DFT results

Q: What does the study of adsorption in HSE06 (starting from r2SCAN's structures) give for the (11-21) surface of Hf6PtAl2 [P-62m]?
A: The CO adsorption energy (HSE06) is -3.602 eV.

Q: What does r2SCAN give for the (010) face of ordered Mg$_{0.75}$Zn$_{0.25}$O [Cm]?
A: The surface energy σ is 1.4 J/m².

Task: estimate the r2SCAN+rVV10 result for the (001) face of BiInS [Pnma].
Answer: EA (semi-local DFT) 4.52 eV and semilocal IP 5.36 eV

Task: estimate the HSE06 result for O$_{32}$RhSc$_{15}$Zn$_{8}$ [R$\bar{3}$m].
Answer: mass density 4.55 g/cm3 and decomposition energy ΔE$_{d}$ (compound minus competing phases) 29 meV/atom

Q: What does derived from HSE06, and from the study of a defect (r2SCAN, against HSE06's band edges) give for a Be$_\text{Al}$ center in ordered AgAlSe$_{1.5}$S$_{0.5}$ [C2]?
A: The distance from the dopant's acceptor transition level to the nearer of the VBM and CBM is 0.24 eV.

Q: What does r2SCAN+rVV10 give for ZnGeSbAs [Cc]?
A: The mass density is 5.55 g/cm3, the decomposition energy ΔE$_{d}$ (compound minus competing phases) is 22 meV/atom and the E$_{coh}$ per atom is 3.01 eV/atom.

Task: estimate the PBEsol result for a neutral v$_\text{N}$ center in NScZr$_{2}$ [P6$_{3}$/mmc].
Answer: M$_{tot}$(with vacancy) − M$_{tot}$(pristine) 0.00 μ_B

Q: What does r2SCAN+rVV10 give for a neutral Ba vacancy in BaPd2Cd3 [P6/mmm] (Ba-rich)?
A: The defect formation energy is 2.9 eV.

Q: What does PBEsol give for CoGeNb [Pnma]?
A: The incompressibility is 221 GPa.

Q: What does HSE06 give for Ge$_{2}$O$_{48}$PtSi$_{21}$ [C2]?
A: The calculated bandgap energy is 2.1 eV.

Task: estimate the r2SCAN+U result for CrO$_{6}$Sr$_{2}$W [C2/m].
Answer: total magnetic moment per atom 0.0 μ_B/atom

Task: estimate the r2SCAN result for Fe$_{3}$NiSi [C2/m].
Answer: ΔH$_{f}$ -0.2 eV/atom